Computed values

Q: What does AM05 give for In3PAsSb (Imm2) (+0.75% biaxial strain in the (001) plane)?
A: The energy relative to the unstrained structure is 0.691 meV atom⁻¹ and the mean biaxial stress (tension positive) is 0.530 GPa.

Task: estimate the GGA-PBE result for Mo1 O4 Ta1 (P21/c) ([001], [010] shear strain component = +1.12%).
Answer: maximum local spin moment 2.359 Bohr magnetons, energy relative to the unstrained structure 0.413 meV atom⁻¹ and tangential stress 1.092 GPa